Q: What does r2SCAN+rVV10 give for the reaction O-[C6H11]* + HfCp(NMe2)3 → O-Hf(C5H5)(NMe2)2* + [C6H11]NMe2 (HfCp(NMe2)3 = (cyclopentadienyl)tris(dimethylamido)hafnium) at a full inhibitor layer of 3-hexyne (bound by hexyne + H* → C6H11*; 2.5 per nm²), less one molecule per cell, on amorphous HfO2 with 6.7 OH per nm² (1.19 nm² cell) (remark: an unconfirmed saddle; one patch of a glass that a learned potential made)?
A: The reacting C-N distance at the transition state is 1.48 Å, the reacting Hf-O distance at the transition state is 2.03 Å, the reacting C-O distance at the transition state is 1.95 Å and the reacting Hf-N distance at the transition state is 2.59 Å.

Task: estimate the transition-state theory on rev-vdW-DF2//r2SCAN+rVV10 result for tricarbonyl(trimethylenemethane)ruthenium adsorbed on a full inhibitor layer of 1,2,4-triazole (bound by triazole → C2H2N3* + ½ H2; 5.6 per nm²), less one molecule per cell, on clean (100) surface of TiN (A = 1.78 nm² per cell) (remark: not checked against measurements; with estimated vibrations).
Answer: Arrhenius activation energy of molecular desorption (250 °C) 0.60 eV, log10 of the rate constant of molecular desorption in s⁻¹ (150 °C) 10.3, log10 of the rate constant of molecular desorption in s⁻¹ (250 °C) 11.7 and log10 of the rate constant of molecular desorption in s⁻¹ (350 °C) 12.7

Q: What does r2SCAN+rVV10 give for the surface formed by adsorbing HF on bare rutile TiO2(110) at an areal density of 0.9 nm⁻² (surface area of 1.15 nm² per cell) (remark: sensitive to the slab's thickness)?
A: The mean Bader charge before the modification (surface Ti bonded to 1 F of the added atoms) is 2.33 e, the mean Bader charge after the modification (surface Ti bonded to 1 F of the added atoms) is 2.40 e, the mean length of the intact back bonds to O before the modification (surface Ti bonded to 1 F of the added atoms) is 1.911 Å and the mean length of the intact back bonds to O after the modification (surface Ti bonded to 1 F of the added atoms) is 2.005 Å.

Task: estimate the r2SCAN+rVV10 result for a freestanding Ga2O3 membrane with (010) faces and 3 cation layers, taken from the β polymorph (C2/m) (indices in the a, b, c = 12.2, 3.0, 5.8 Å setting, adsorbate-free) (remark: not checked against measurements; the film left that phase as it relaxed, and what it became depends on the search).
Answer: excess energy per surface area (mean of both faces, relative to the crystal) 1.343 J/m², energy relative to the bulk β (C2/m) phase 965.8 meV per cation and magnitude of the difference between its faces' vacuum levels 0.00 eV

Q: What does r2SCAN + T-matrix and Boltzmann transport give for Zn on Ga's site in zinc-blende GaSb (F-43m) (charge -1, no free-carrier scattering, 1e20 defects/cm³) (remark: this method missed its lab check on dopants that give free carriers)?
A: The mean phonon-defect scattering rate from the mass change alone (0.5 THz) is 7.4e-05 ns⁻¹, the mean phonon-defect scattering rate from the mass change alone (1 THz) is 0.0018 ns⁻¹, the mean phonon-defect scattering rate from the mass change alone (1.5 THz) is 0.029 ns⁻¹, the mean phonon-defect scattering rate from the mass change alone (2 THz) is 0.095 ns⁻¹ and the mean phonon-defect scattering rate from the mass change alone (3 THz) is 0.010 ns⁻¹.

Task: estimate the optB88-vdW//rev-vdW-DF2 result for CH3NCCH(ads) → CH3N(ads) + CHC(ads) on RuAl(100) with Al termination (remark: not checked against measurements).
Answer: reaction energy (each species adsorbed separately) 0.56 eV

Task: estimate the ωB97M-V//ωB97X-D3(BJ) result for the gas-phase dissociation Si(NH2)(OMe)⁻ → Si(OMe)⁻ + NH2 (remark: not checked against measurements; more diffuse functions might bind the anion more; the ion is at best metastable).
Answer: dissociation energy at 0 K 3.55 eV

Q: What does r2SCAN on HSE06 geometries give for the nitrogen interstitial (N(i)) in ordered Hf0.5Zr0.5O2 (Pc) (polar orthorhombic phase, Hf and Zr in alternate (001) planes, charge +2, spin 1/2, about C1 symmetry, nucleus: O with 2 Zr at 2.06 to 2.18 Å and 1 Hf at 2.09 Å, 2.49 Å from the atom with the most spin)?
A: The quadrupole coupling eQVzz/h of ¹⁷O is 1.77 MHz and the net spin on the atom (in its Voronoi cell) is 0.021 electrons.

Task: estimate the ωB97M-V/C-PCM//B3LYP-D4 result for the aqueous reaction CH3C(O)OOH + SiH(GeH3)2(SiH3) → CH3COOH + SiH(GeH3)2(OSiH3) (undissociated molecules at 1 mol/L in pure water, no explicit solvent) (remark: checked against only a few measurements).
Answer: Gibbs energy of reaction at 25 °C -484.5 kJ/mol

Task: estimate the B2GP-PLYP-D3(BJ)//ωB97X-D3(BJ) result for electron-attachment-induced NH3 loss from gas-phase GaH2(NH3) giving GaH2⁻ (remark: not checked against measurements).
Answer: thermochemical threshold energy at 0 K -0.38 eV

Task: estimate the r2SCAN+rVV10 result for the GaN(0001) surface with 3/4 ML OH and 1/4 ML H2O atop Ga, after substitution of F for 1.0 OH per nm² (surface area of 1.05 nm² per cell) (remark: the polar slab has an unscreened field; the starting surface has a lower form).
Answer: mean Bader charge (added F bonded to 1 Ga) -0.78 e and mean F-Ga bond length (added F bonded to 1 Ga) 1.805 Å

Q: What does HSE06 + Boltzmann transport with a constant mean free path give for B20 RhSi (P2_13) (at the r2SCAN equilibrium geometry) (remark: not checked against measurements)?
A: The transverse orbital magnetoresistance Δρ/ρ (averaged over three axes, with field times mean free path at 100 T nm) is 1.8 %, the transverse orbital magnetoresistance Δρ/ρ (averaged over three axes, with field times mean free path at 1000 T nm) is 69 %, the longitudinal orbital magnetoresistance Δρ/ρ (averaged over three axes, with field times mean free path at 100 T nm) is 0.36 % and the longitudinal orbital magnetoresistance Δρ/ρ (averaged over three axes, with field times mean free path at 1000 T nm) is 5.5 %.

Q: What does r2SCAN+rVV10 give for the reaction HCOOH → O2CH* + H* (by O-H scission, opening one of the surface's Si-N bonds) on amorphous Si3N4 with 4.3 NH2 and 4.3 NH per nm² (1.16 nm² cell) (remark: this method missed its lab check on barriers; its edge-sharing tetrahedra may be unusually reactive; one patch of a glass that a learned potential made; the saddle may be that of another motion; the slab has a lower form)?
A: The activation barrier (from the adsorbed state) is 0.41 eV, the transition-state energy (relative to the separated reactants) is -0.61 eV and the largest barrier from a minimum on the path itself is 0.49 eV.

Q: What does transition-state theory on rev-vdW-DF2//r2SCAN+rVV10 give for the reaction C4H10N* + H2O → BuNH2 + OH* at a full inhibitor layer of butylamine (bound by BuNH2 → C4H10N* + ½ H2; 6.1 per nm²) on clean Cu(111) surface (in-plane cell area 1.48 nm², pressure of the gas 10 Pa) (remark: r2SCAN+rVV10 missed its lab check on layers' densities and losses; an unconfirmed saddle; with estimated vibrations)?
A: The log10 of the net rate per site in s⁻¹, ignoring competing reactions (150 °C) is -2.6, the log10 of the net rate per site in s⁻¹, ignoring competing reactions (250 °C) is -1.5, the log10 of the net rate per site in s⁻¹, ignoring competing reactions (350 °C) is -0.7 and the log10 of the net rate per site in s⁻¹, ignoring competing reactions (450 °C) is -0.1.

Q: What does optB88-vdW//r2SCAN+rVV10 give for the reaction MoO2Cl* + H2 → MoHOCl(OH)* on amorphous WO3 with 4.1 OH per nm² (a model of tungsten's native oxide), carrying the product of O-H* + MoO2Cl2 → O-MoO2Cl* + HCl (A = 1.46 nm² per cell) (remark: not checked against measurements; one patch of a glass that a learned potential made; the precursor's own reaction is doubtful)?
A: The activation barrier (from the adsorbed state) is 1.86 eV, the transition-state energy (relative to the separated reactants) is 1.81 eV and the reaction energy (from the separated reactants to the adsorbed products) is 0.66 eV.

Task: estimate the r2SCAN-D4//ωB97X-D3(BJ) result for the gas-phase dissociative ionization e⁻ + SiF3(StBu) → SiF3⁺ + StBu + 2 e⁻ (remark: not checked against measurements).
Answer: thermochemical threshold energy at 0 K 13.14 eV

Task: estimate the scalar-relativistic PBE0 result for a neutral Sr atom interacting with a neutral Te atom in vacuum (lowest electronic state found, classical scattering, repulsive part of the potential, vs. center-of-mass energy) (remark: not checked against measurements).
Answer: momentum-transfer cross section (at 100 eV) 5.72 Å², momentum-transfer cross section (at 300 eV) 3.46 Å², momentum-transfer cross section (at 1000 eV) 1.87 Å² and momentum-transfer cross section (at 3000 eV) 0.988 Å²

Q: What does ωB97M-V//ωB97X-D3(BJ) give for gaseous FeCl2(CO)3 (name: tricarbonyldichloroiron) (remark: a ground state's spin is unsure)?
A: The ground-state spin multiplicity is 5.

Q: What does r2SCAN-D4//ωB97X-D3(BJ) give for gaseous AgCl (name: silver monochloride)?
A: The vertical ionization energy is 9.96 eV.

Task: estimate the transition-state theory on rev-vdW-DF2//r2SCAN+rVV10 result for the reaction O-MoOCl3* + H2O → O-MoOCl2(OH)* + HCl (co-reactant's ligand exchange; following O-H* + MoOCl4 → O-MoOCl3* + HCl; the grafted Mo is bonded to one O of the surface) on α-cristobalite SiO2(101) with 4.9 single silanols per nm² (1.63 nm² cell) (remark: r2SCAN+rVV10 missed its lab check on barriers; the products lie above the transition state).
Answer: log10 of the rate of crossing the barrier in s⁻¹ (from the gas at 1 Torr, per free site, 300 °C) 4.6, log10 of the rate of crossing the barrier in s⁻¹ (from the gas at 1 Torr, per free site, 400 °C) 4.1, log10 of the rate constant of crossing the barrier in s⁻¹ (from the adsorbed state, 100 °C) 7.3, log10 of the rate constant of crossing the barrier in s⁻¹ (from the adsorbed state, 200 °C) 8.3, log10 of the rate constant of crossing the barrier in s⁻¹ (from the adsorbed state, 300 °C) 8.9 and log10 of the rate constant of crossing the barrier in s⁻¹ (from the adsorbed state, 400 °C) 9.4

Q: What does B2GP-PLYP-D3(BJ)//ωB97X-D3(BJ) give for the gas-phase dissociative ionization e⁻ + TiF2Cl → TiF2 + Cl⁺ + 2 e⁻ (remark: not checked against measurements)?
A: The thermochemical threshold energy at 0 K is 17.65 eV.

Task: estimate the DD-PBE0 on HSE06 geometries result for a gold-for-zinc substitution (Au(Zn)) in wurtzite ZnO (charge +2, spin 1/2, about Cs symmetry, nucleus: O with 1 Au at 2.02 Å and 3 Zn at 2.02 to 2.05 Å, 2.79 Å from the atom with the most spin).
Answer: isotropic ¹⁷O hyperfine coupling a -0.86 MHz, axial ¹⁷O hyperfine coupling b (A∥ = a + 2b) -3.83 MHz, quadrupole coupling eQVzz/h of ¹⁷O -6.52 MHz and net spin on the atom (in its Voronoi cell) 0.012 electrons

Task: estimate the transition-state theory on r2SCAN-D4//PBE0-D3(BJ) result for the gas-phase reaction In(OMe)3 + H2S → In(OMe)2(SH) + MeOH (remark: not checked against measurements; the reactants first form a complex; the barrier from the reactants' complex may be much higher; at the collision or kT/h limit).
Answer: log10 of the rate per molecule in s⁻¹ under 100 Pa of the co-reactant (200 °C) 6.8 and log10 of the rate per molecule in s⁻¹ under 100 Pa of the co-reactant (300 °C) 6.8

Q: What does RPBE//rev-vdW-DF2 give for CH3CH(CH3)CH3 on the Al/Co-terminated (110) surface of CoAl (remark: the same calculation in rev-vdW-DF2 missed its lab check)?
A: The adsorption energy (negative if bound) is 0.26 eV and the formation energy (against CH4(g) and H2(g)) is 2.62 eV.

Task: estimate the LAK + defect scattering theory result for a vacancy on the aluminum sublattice (V(Al)) in Os2Al3 (I4/mmm) (Al 4e site) (remark: not checked against measurements; spin-orbit coupling would change it).
Answer: residual resistivity in the dilute limit (averaged over directions) 65.6 μΩ cm per at.%

Task: estimate the optB88-vdW//rev-vdW-DF2 result for the (110) facet of CuAl (C2/m) (outer planes as cut: Al/Cu/Al/Cu at depths of 0.0/0.5/0.8/1.0 Å, axes: 12.1 × 4.1 × 6.9 Å) (remark: not checked against measurements).
Answer: work function 4.63 eV

Q: What does B3LYP-D4/C-PCM with no outer waters give for the [Co(C2H6O2)(H2O)4]2+ cation in aqueous media (octahedral, quartet, ligand bound by 2 alcohol OH, protonated at coordinated alcohol O ×2; ligand, in any protonation state: ethylene glycol)?
A: The shortest bond length from Co to the ligand's alcohol OH is 2.132 Å, the longest bond length from Co to the ligand's alcohol OH is 2.144 Å, the shortest bond length from Co to water is 2.105 Å and the longest bond length from Co to water is 2.114 Å.

Task: estimate the LC-ωPBE-D3(BJ)/SMD//B3LYP-D4 with no outer waters result for the complexation of aqueous [Zr(OH)4(H2O)2] by HF to form [ZrF(OH)3(H2O)2] with loss of H2O (remark: not checked against measurements, and ωB97M-V/SMD's mean absolute error on binding constants is 8.1 log units).
Answer: log10 of the equilibrium constant at 25 °C 12.2

Task: estimate the scalar-relativistic LDA result for a neutral Si atom interacting with a neutral Sr atom in vacuum (lowest-lying state found, unrestricted orbitals) (remark: unlike r2SCAN's).
Answer: net number of unpaired spins (0.7 Å apart) 0.00

Q: What does r2SCAN ΔSCF on r2SCAN+rVV10 geometries give for a C atom (in CO; bonded to O, and to 3 Rh of the surface) of reacted COS (split into CO (on Rh) and S (on Rh)) on clean Rh(111) surface (adsorbed at a surface density of 1.01 × 10¹⁴ per cm²) (remark: its lab check passed, but had no case like this; other products may be lower)?
A: The core-level C 1s binding energy (from the Fermi level, calibrated to one measured line) is 285.22 eV.

Task: estimate the CCSD(T)//PBE0-D3(BJ) result for the gas-phase reaction AlMeCl2(NMe3) → AlMeCl2 + NMe3.
Answer: bond dissociation enthalpy at 298 K 159.6 kJ/mol

Task: estimate the GGA-PBEsol result for F (interstitial) at the (111) Al3Sc // (0001) Ti coincidence interface (0.87 nm² of interface per solute atom, supercell with 1:4 surface cells, rotation angle 0°, in-plane strains in Ti of -1.6% and -1.6%) (remark: the same calculation in r2SCAN missed its lab check; an idealized interface, with no sites tried inside the Ti; the conductor would break within itself first).
Answer: Rice-Wang change in the work of separation per solute atom (negative if embrittling) (solute on the Ti fracture surface) -2.23 eV